Calculated properties

With r2SCAN+rVV10//rev-vdW-DF2, we obtain for *Si2H6 → *SiH3SiH2 + *H on C54-TiSi2(111) (Si-terminated) (remark: not checked against measurements) a reaction energy at infinite separation of the adsorbed species of -0.36 eV. Calculations on the reaction AlCpCl2* → AlCl2* + (Cp)* on Al/Ir-terminated IrAl(110) with rev-vdW-DF2 (remark: this method puts whole depositions too far uphill) yield a reaction energy at infinite separation of the adsorbed species of 0.13 eV. With r2SCAN+rVV10//rev-vdW-DF2, we obtain for the reaction Ti(CH3C(CH2)CH3)Cl3* → TiCl3* + CH3C(CH2)CH3* on Al-terminated Al3Ti(110) (remark: this method puts whole depositions too far uphill; may include the slab's own magnetism) a reaction energy at infinite separation of the adsorbed species of 0.10 eV. Calculations on the reaction Ni(Me-amd)* → Ni* + Me-amd* on Ni(111) (Me-amd: N,N'-dimethylacetamidinate) with RPBE//rev-vdW-DF2 (remark: this method puts whole depositions too far uphill) yield a reaction energy at infinite separation of the adsorbed species of 0.19 eV. Calculations on CH3C(O)CH2O(ads) → CH3C(CH2)O(ads) + O(ads) on the Cu(111) surface with rev-vdW-DF2 (remark: not checked against measurements) yield a reaction energy at infinite separation of the adsorbed species of 0.24 eV. Calculations on the surface reaction CH2NH2(ads) → CHNH2(ads) + H(ads) on the Mo/N-terminated (001) plane of β-Mo2N with RPBE//rev-vdW-DF2 (remark: not checked against measurements; the program warned about an electronic state) yield a reaction energy at infinite separation of the adsorbed species of 0.32 eV. With RPBE//r2SCAN+rVV10, we obtain for the reaction SiH2(NEt2)2 → SiH(NEt2)2* + H* (SiH2(NEt2)2 = bis(diethylamino)silane) on bare tungsten(110) (1.13 nm² periodic slab model) (remark: not checked against measurements) a ΔE, separated reactants → adsorbed products of -1.67 eV. Calculations on hydrogen transfer from adsorbed SiH3I to the Si-terminated TiSi(210) surface (b < c < a setting) to form adsorbed SiH2I with r2SCAN+rVV10//rev-vdW-DF2 (remark: not checked against measurements) yield a reaction energy at infinite separation of the adsorbed species of 0.08 eV. With r2SCAN+rVV10//rev-vdW-DF2, we obtain for the reaction Ru(Cp)* + H* → Ru* + CpH* on Ru(0001) (remark: this method puts whole depositions too far uphill) a reaction energy at infinite separation of the adsorbed species of 0.68 eV. Calculations on the reaction BH2OC(CH3)(CHC(CH3)(O))* → BHOC(CH3)(CHC(CH3)(O))* + H* on Ir(111) with optB88-vdW//rev-vdW-DF2 (remark: not checked against measurements) yield a reaction energy at infinite separation of the adsorbed species of -0.19 eV. Calculations on the reaction SiH3(NiPr2) → C6H16NSi* + H* (by C-H scission; SiH3(NiPr2) = (diisopropylamino)silane) on bare molybdenum(110) (1.12 nm² periodic slab model) with RPBE//r2SCAN+rVV10 (remark: not checked against measurements) yield a ΔE, separated reactants → adsorbed products of -0.81 eV. Calculations on the reaction Si-H* + SiCl4 → Si-Cl* + SiHCl3 on H/Si(110) (1 H on each first-layer Si) (1.25 nm² periodic slab model) with ωB97M-V//r2SCAN+rVV10 (remark: not checked against measurements) yield a ΔE, separated reactants → adsorbed products of -0.43 eV, a ΔE_r for non-interacting reactants going to non-interacting products of -0.08 eV and a by-product desorption energy of 0.35 eV. Calculations on the reaction H* + H* → H2(g) (recombinative desorption) at two neighbouring atoms of a step's edge (Ge-H and Ge-H) on H/Si(001)-(2×1) with unrebonded SB-type steps (4.73 nm² simulation cell) with HSE06-D3(BJ)//r2SCAN+rVV10 (remark: not checked against measurements; a state with two lone dangling bonds may have a lower, spin-polarized form; its electronic state is in doubt) yield a reaction energy to the separated products of 1.80 eV. With r2SCAN+rVV10//rev-vdW-DF2, we obtain for the elementary step SiH2CH3* → SiHCH3* + H* on Si-terminated MoSi2(10-11) (hexagonal phase) (remark: not checked against measurements) a reaction energy at infinite separation of the adsorbed species of -0.53 eV. Calculations on the reaction SiHI* → SiI* + H* on Ni/Si-terminated NiSi(010) (axes b < a < c) with optB88-vdW//rev-vdW-DF2 (remark: not checked against measurements) yield a reaction energy at infinite separation of the adsorbed species of -0.24 eV. With rev-vdW-DF2//r2SCAN+rVV10, we obtain for the reaction BH3(g) → BH2* + H* (dissociative adsorption) at the two atoms of one dimer (bare Ge and bare Ge) on biaxially strained (−1.5%) clean Ge(001)-(2×1) (2.48 nm² simulation cell) (remark: not checked against measurements; other bonds change too) a reaction energy relative to the separated reactants of -1.19 eV. With rev-vdW-DF2, we obtain for the reaction Ni(cyclo[CCHCHCHCH])(NO)* → Ni(NO)* + cyclo[CCHCHCHCH]* on Ni-terminated δ-Ni2Si(100) (axes b < a < c) (remark: this method puts whole depositions too far uphill) a reaction energy at infinite separation of the adsorbed species of 0.06 eV. Calculations on the reaction O-H* + MoCp2H2 → O-MoH(C5H5)2* + H2 (MoCp2H2 = bis(cyclopentadienyl)dihydridomolybdenum) at a full inhibitor layer of (dimethylamino)trimethylsilane (bound by SiMe3(NMe2) + H* → SiC3H9* + C2H7N; 2.8 per nm²), less one molecule per cell, on a-SiO2 (4.1 OH/nm²) (1.45 nm² periodic slab model) with rev-vdW-DF2//r2SCAN+rVV10 (remark: not checked against measurements; one patch of a glass that a learned potential made; the slab has a lower form) yield a ΔE, separated reactants → adsorbed products of 0.18 eV and a ΔE_r for non-interacting reactants going to non-interacting products of 0.07 eV. With RPBE//rev-vdW-DF2, we obtain for the reaction Al(dmap)I* → Al(dmap)* + I* on Al-terminated θ-CuAl2(001) (dmap: 1-dimethylamino-2-propoxide) (remark: this method puts whole depositions too far uphill) a reaction energy at infinite separation of the adsorbed species of 0.29 eV. Calculations on the reaction RuCp2 → C10H9Ru* + H* (by C-H scission, with the H going to the surface's N; RuCp2 = bis(cyclopentadienyl)ruthenium) at a full inhibitor layer of butanethiol (bound by BuSH → C4H9S* + ½ H2; 5.6 per nm²), less one molecule per cell, on TiN(100) (clean surface) (1.78 nm² periodic slab model) with optB88-vdW//r2SCAN+rVV10 (remark: not checked against measurements; other bonds change too; the reference layer relaxed to a lower form) yield a ΔE, separated reactants → adsorbed products of 2.39 eV. With RPBE//rev-vdW-DF2, we obtain for CCHCHCHC* → CHCHCHC* + C* on Al/Sc-terminated Al3Sc(111) (remark: not checked against measurements; an adsorbed atom has sunk below the surface) a reaction energy at infinite separation of the adsorbed species of 0.00 eV. With RPBE//rev-vdW-DF2, we obtain for CCHCHCC* → CHCHCC* + C* on Al/Rh-terminated RhAl(110) (remark: not checked against measurements) a reaction energy at infinite separation of the adsorbed species of 1.51 eV. With optB88-vdW//rev-vdW-DF2, we obtain for ligand dissociation Rh(CH3NC(CH3)NCH2)(CO)2* → Rh(CO)2* + CH3NC(CH3)NCH2* on the (111) facet of Rh (remark: this method puts whole depositions too far uphill; a bond is so stretched that an adsorbate may be little more than its pieces; a ligand is bound by another atom than usual) a reaction energy at infinite separation of the adsorbed species of -0.19 eV. Calculations on the reaction SiH4* → SiH3* + H* on Ru/Si-terminated CsCl-type RuSi(110) with rev-vdW-DF2 (remark: not checked against measurements) yield a reaction energy at infinite separation of the adsorbed species of 0.00 eV.